[PBEsol] δ-TiH2 (Fm-3m), -4.5% biaxial strain in the (001) plane: density = 4.044 g/cm³, mean distance to the nearest neighbour = 1.886 Å, shortest distance from Ti to its first shell of neighbours = 1.886 Å, longest distance from Ti to its first shell of neighbours = 1.886 Å, strain normal to the (001) plane = 7.198 % [measured: unstrained TiH2 (fcc, Fm-3m): density 3.75 g/cm³]
[PBEsol] D022 Al₃V: density = 3.808 g/cm³, mean distance to the nearest neighbour = 2.641 Å, lattice constant a = 3.736 Å, lattice constant c = 8.244 Å, mean distance from the V site to its 12 nearest neighbours = 2.735 Å [measured: a = 3.78, c = 8.322 Å (tetragonal)]
[PBEsol] cubic KCs₃H₄ (Pm3̄m): density = 3.156 g/cm³, mean distance to the nearest neighbour = 3.074 Å, lattice constant a = 6.149 Å, mean distance from K to its 6 nearest neighbours = 3.074 Å, mean distance from Cs to its 6 nearest neighbours = 3.074 Å
[r2SCAN] rock-salt LiCl (Fm3̄m), -3% biaxial strain in the (110) plane: density = 2.228 g/cm³, mean distance to the nearest neighbour = 2.469 Å, shortest distance from Cl to its first shell of neighbours = 2.469 Å, longest distance from Cl to its first shell of neighbours = 2.531 Å, strain normal to the (110) plane = 1.776 % [measured: unstrained LiCl (rock salt, Fm-3m): density 2.068 g/cm³ (295 K, X-ray density)]